{"formula": "InGaZnO4 (amorphous)", "case": "Zn atom (neighbours O at 1.92, 1.96 and 1.97 Å; nearest metal Ga at 2.94 Å; 1.75 Å from the defect) with the most spin in its sphere at an O vacancy (charge +1; the missing O was bonded to 3 In and 1 Zn; nearest metals Zn at 1.8 Å, In at 2.2 Å, In at 2.4 Å, In at 2.5 Å and Zn at 3.0 Å)", "xc": "HSE06 on r2SCAN geometries", "remark": "not checked against measurements; a learned potential made the glass; the isotropic part lacks core polarization; this form is never the stable one in HSE06", "isotropic ⁶⁷Zn hyperfine coupling [MHz]": 305, "principal ⁶⁷Zn hyperfine value (smallest in size) [MHz]": 294, "principal ⁶⁷Zn hyperfine value (middle in size) [MHz]": 295, "principal ⁶⁷Zn hyperfine value (largest in size) [MHz]": 325}